First-principles data

At the PBEsol on HSE06 geometries level, C at the O position neighboring Ga at the Zr position in monoclinic O₂Zr (charge 0, spin 1/2, on the O site with 3 Zr at a mean 2.09 Å, about C1 symmetry, nucleus: O with 4 Zr at 2.13 to 2.36 Å, 2.81 Å from the atom with the most spin) (remark: this charge is never the stable one) shows an a_iso(¹⁷O) of -8.95 MHz, an anisotropic ¹⁷O hyperfine coupling constant b (A∥ = a + 2b) of -2.70 MHz, a ¹⁷O quadrupole coupling constant of -1.09 MHz and a N↑ − N↓ in the atom's Voronoi cell of 0.021 electrons. According to DD-PBE0 on HSE06 geometries, La at the Al position neighboring interstitial H in corundum (Al₂O₃) (charge 0, spin 1/2, about C1 symmetry, nucleus: O with 4 Al at 1.88 to 2.02 Å and 1 H at 2.00 Å, 2.0 Å from the atom with the most spin) (remark: this charge is never the stable one) has an a_iso(¹⁷O) of -46.9 MHz, an anisotropic ¹⁷O hyperfine coupling constant b (A∥ = a + 2b) of -10.2 MHz, a ¹⁷O quadrupole coupling constant of 2.17 MHz and a N↑ − N↓ in the atom's Voronoi cell of 0.056 electrons. According to DD-PBE0 on HSE06 geometries, Si on the Hf site neighboring Si on the Hf site in zircon-type HfO₄Si (charge +3, spin 3/2, about C1 symmetry, nucleus: O with 1 Si at 1.71 Å and 1 Hf at 2.33 Å, 3.05 Å from the atom with the most spin) has an a_iso(¹⁷O) of -17.9 MHz, an anisotropic ¹⁷O hyperfine coupling constant b (A∥ = a + 2b) of -43.4 MHz, a ¹⁷O quadrupole coupling constant of -14.4 MHz and a N↑ − N↓ in the atom's Voronoi cell of 0.895 electrons. According to DD-PBE0 on HSE06 geometries, Ca at the Hf position neighboring an O vacancy in monoclinic HfO₂ (P2₁/c) (charge +1, spin 1/2, on the O site with 3 Hf at a mean 2.08 Å, about C1 symmetry, nucleus: O with 3 Hf at 2.04 to 2.19 Å, 2.54 Å from the atom with the most spin) (remark: this charge is never the stable one) has an a_iso(¹⁷O) of -17.7 MHz, an anisotropic ¹⁷O hyperfine coupling constant b (A∥ = a + 2b) of -16.6 MHz, a ¹⁷O quadrupole coupling constant of -1.86 MHz and a N↑ − N↓ in the atom's Voronoi cell of 0.096 electrons. According to DD-PBE0 on HSE06 geometries, N on O's site next to a vacancy of O in MgO (Fm-3m) (charge +2, spin 1/2, about C2 symmetry, nucleus: O with 6 Mg at 2.07 to 2.17 Å, 2.9 Å from the atom with the most spin, mean of 2 alike) has an a_iso(¹⁷O) of -4.18 MHz, an anisotropic ¹⁷O hyperfine coupling constant b (A∥ = a + 2b) of -3.38 MHz, a ¹⁷O quadrupole coupling constant of -0.71 MHz and a N↑ − N↓ in the atom's Voronoi cell of 0.017 electrons. According to HSE06, Cd at the Si position in alpha-quartz O₂Si (P3₂21) (charge +2, spin 2, about C2 symmetry, nucleus: O with 1 Si at 1.68 Å and 1 Cd at 2.13 Å, with the most spin, mean of 4 alike) (remark: a lower, rearranged state exists; the ground state is unsure) has an a_iso(¹⁷O) of -11.9 MHz, an anisotropic ¹⁷O hyperfine coupling constant b (A∥ = a + 2b) of -32.1 MHz, a ¹⁷O quadrupole coupling constant of -13.7 MHz, a η of 0.42, a N↑ − N↓ in the atom's Voronoi cell of 0.867 electrons and a spin-up minus spin-down s occupation in the atom's PAW sphere of 0.013 electrons. According to PBEsol on HSE06 geometries, Ir at the In position in cubic In₂O₃ (charge +1, spin 1/2, on the In site with 6 O at a mean 2.18 Å, about Ci symmetry, nucleus: O with 1 Ir at 2.00 Å and 3 In at 2.22 to 2.29 Å, 2.0 Å from the atom with the most spin, mean of 2 alike) has an a_iso(¹⁷O) of -3.12 MHz, an anisotropic ¹⁷O hyperfine coupling constant b (A∥ = a + 2b) of -11.2 MHz, a ¹⁷O quadrupole coupling constant of -3.65 MHz and a N↑ − N↓ in the atom's Voronoi cell of 0.074 electrons. At the HSE06 level, C on O's site next to Zn on Ga's site in beta-Ga2O3 (C2/m) (charge 0, spin 1/2, on the Ga site with 4 O at a mean 1.84 Å and the O site with 3 Ga at a mean 1.87 Å, about C1 symmetry, nucleus: O with 1 C at 1.46 Å and 2 Ga at 2.00 Å, 1.46 Å from the atom with the most spin) shows an a_iso(¹⁷O) of -8.27 MHz, an anisotropic ¹⁷O hyperfine coupling constant b (A∥ = a + 2b) of -11.0 MHz, a ¹⁷O quadrupole coupling constant of -7.02 MHz, a η of 0.57, a N↑ − N↓ in the atom's Voronoi cell of 0.061 electrons and a spin-up minus spin-down s occupation in the atom's PAW sphere of 0.001 electrons. According to HSE06, Ti on Hf's site next to interstitial H in HfZrO4 (Pc) (polar orthorhombic phase, Hf and Zr in alternate (001) planes, charge 0, spin 1/2, about C1 symmetry, nucleus: O with 1 H at 0.97 Å, 1 Ti at 2.15 Å, 1 Hf at 2.26 Å and 1 Zr at 2.33 Å, 2.15 Å from the atom with the most spin) has an a_iso(¹⁷O) of 3.11 MHz, an anisotropic ¹⁷O hyperfine coupling constant b (A∥ = a + 2b) of -1.20 MHz, a ¹⁷O quadrupole coupling constant of -6.20 MHz, a η of 0.09, a N↑ − N↓ in the atom's Voronoi cell of 0.008 electrons and a p-orbital spin population in the atom's PAW sphere of -0.002 electrons. According to DD-PBE0 on HSE06 geometries, Cr at the Ti position in anatase O₂Ti (charge +1, spin 1/2, about Cs symmetry, nucleus: O with 3 Ti at 1.92 to 2.00 Å, 4.1 Å from the atom with the most spin, mean of 2 alike) has an a_iso(¹⁷O) of 0.47 MHz, an anisotropic ¹⁷O hyperfine coupling constant b (A∥ = a + 2b) of 0.36 MHz, a ¹⁷O quadrupole coupling constant of -1.13 MHz and a N↑ − N↓ in the atom's Voronoi cell of -0.003 electrons. At the DD-PBE0 on HSE06 geometries level, Al at the Ge position neighboring N at the O position in α-quartz GeO₂ (charge +1, spin 1/2, about C1 symmetry, nucleus: O with 1 Al at 1.70 Å and 1 Ge at 1.71 Å, 2.56 Å from the atom with the most spin) shows an a_iso(¹⁷O) of -17.8 MHz, an anisotropic ¹⁷O hyperfine coupling constant b (A∥ = a + 2b) of -2.42 MHz, a ¹⁷O quadrupole coupling constant of -5.39 MHz and a N↑ − N↓ in the atom's Voronoi cell of 0.015 electrons. According to DD-PBE0 on HSE06 geometries, N at the O position neighboring interstitial H in C-type O₃Y₂ (charge -1, spin 1/2, about C1 symmetry, nucleus: O with 4 Y at 2.21 to 2.28 Å, 4.42 Å from the atom with the most spin) (remark: this charge is never the stable one) has an a_iso(¹⁷O) of -15.4 MHz, an anisotropic ¹⁷O hyperfine coupling constant b (A∥ = a + 2b) of -3.57 MHz, a ¹⁷O quadrupole coupling constant of -0.91 MHz and a N↑ − N↓ in the atom's Voronoi cell of 0.066 electrons. At the DD-PBE0 on HSE06 geometries level, N at the O position in zircon-type O₄SiZr (charge +3, spin 1, about C1 symmetry, nucleus: O with 1 Si at 1.63 Å and 2 Zr at 2.12 to 2.35 Å, 2.7 Å from the atom with the most spin) (remark: this charge is never the stable one; a lower, rearranged state exists) shows an a_iso(¹⁷O) of -4.44 MHz, an anisotropic ¹⁷O hyperfine coupling constant b (A∥ = a + 2b) of -2.25 MHz, a ¹⁷O quadrupole coupling constant of -2.97 MHz and a N↑ − N↓ in the atom's Voronoi cell of 0.024 electrons. According to HSE06, Re at the Zn position in wurtzite OZn (charge +2, spin 3/2, about Cs symmetry, nucleus: O with 1 Re at 1.98 Å and 3 Zn at 1.99 to 2.09 Å, 1.98 Å from the atom with the most spin, mean of 2 alike) has an a_iso(¹⁷O) of -14.2 MHz, an anisotropic ¹⁷O hyperfine coupling constant b (A∥ = a + 2b) of 4.73 MHz, a ¹⁷O quadrupole coupling constant of -3.24 MHz, a η of 0.53, a N↑ − N↓ in the atom's Voronoi cell of 0.145 electrons and a spin-up minus spin-down s occupation in the atom's PAW sphere of 0.005 electrons.